{"formula": "HfIr3 on O-terminated diamond(001)", "xc": "r²SCAN", "interfacial energy γ [J m⁻²]": -2.00}
{"formula": "P4/mcc TaTe4(110) on Fm-3m Mg2Sn(110)", "xc": "r²SCAN+rVV10", "shortest interatomic distance across the interface [Å]": 2.79, "interface dipole potential step ΔV [eV]": -0.21}
{"formula": "Re(0001) on top of ZnWO4(010)", "xc": "r²SCAN+rVV10 with HSE06 band edges", "remark": "this method failed a lab check: a barrier's change between two metals on one substrate", "electron Schottky barrier [eV]": 0.39, "hole Schottky barrier [eV]": 3.95}
{"formula": "crystalline Nb3VN4 on amorphous HfO2", "xc": "r²SCAN with HSE06 band edges", "remark": "a learned potential made the glass; doubtful", "hole Schottky barrier [eV]": 4.334}
{"formula": "Hf5Si3 on Si(001)", "xc": "r²SCAN with HSE06 band edges", "remark": "this method failed its lab check", "electron Schottky barrier [eV]": 0.27, "hole Schottky barrier [eV]": 0.85}
{"formula": "InSb(110) on an YScO3(001) substrate", "xc": "r²SCAN+rVV10 with HSE06 band edges", "VBO (InSb relative to YScO3) [eV]": 2.88}
{"formula": "HfSiO4(101) deposited on phosphorene", "xc": "r²SCAN+rVV10", "remark": "an idealized interface; this method failed its lab check", "clamped-ion inverse interface capacitance [m²/F]": 2.9, "clamped-ion EOT penalty [Å]": 1.0}
{"formula": "Pmn21 Te2SO7(010) on F-43m YNiSb(100)", "xc": "r²SCAN+rVV10 with HSE06 band edges", "VBO (Te2SO7 relative to YNiSb) [eV]": -4.23, "CBO (Te2SO7 relative to YNiSb) [eV]": 0.19}
{"formula": "Ti(10-10) deposited on RbLaSe2(10-14)", "xc": "r²SCAN+rVV10", "remark": "this method failed a lab check: work of separation", "work of separation [J m⁻²]": 1.62}
{"formula": "P4/mmm Ba2Nb5O9(001) on Pmc21 ScAlN2(110) [wurtzite (10-10)]", "xc": "r²SCAN+rVV10", "shortest interatomic distance across the interface [Å]": 1.91, "interface dipole potential step ΔV [eV]": 0.61}
{"formula": "a-Ga0.8Hf0.2O1.6 in contact with 4H-SiC", "xc": "r²SCAN with hybrid band edges", "remark": "a learned potential made the glass", "valence-edge offset (barrier for holes) [eV]": 2.376}
{"formula": "orthorhombic perovskite BaTiO3(100) on a NbFeSb(110) substrate", "xc": "r²SCAN+rVV10 with HSE06 band edges", "VBO (BaTiO3 relative to NbFeSb) [eV]": -2.77, "CBO (BaTiO3 relative to NbFeSb) [eV]": -0.51}
{"formula": "RbSmS2(0001) deposited on ε-GaSe(0001)", "xc": "r²SCAN+rVV10", "work of separation [J m⁻²]": 0.15, "shortest interatomic distance across the interface [Å]": 3.38, "interface dipole potential step ΔV [eV]": -1.44}
{"formula": "CuGaSe2(110) deposited on ZnSiAs2(110)", "xc": "r²SCAN+rVV10", "work of separation [J m⁻²]": 1.45, "shortest interatomic distance across the interface [Å]": 2.34, "interfacial dipole shift [eV]": -0.03}
{"formula": "HfRu(100) deposited on Cu3Sn(001)", "xc": "r²SCAN+rVV10", "work of separation [J m⁻²]": 3.52, "shortest interatomic distance across the interface [Å]": 2.54, "contact potential [eV]": -0.68}
{"formula": "β-Al0.75In0.5Ga0.75O3/β-Al0.75Ga1.25O3 heterojunction on β-Ga2O3(−201)", "xc": "a dielectric-dependent hybrid+SOC", "CBO (β-Al0.75Ga1.25O3 relative to β-Al0.75In0.5Ga0.75O3) [eV]": 0.359, "theoretical Eg(β-Al0.75In0.5Ga0.75O3) [eV]": 4.969, "theoretical Eg(β-Al0.75Ga1.25O3) [eV]": 5.731}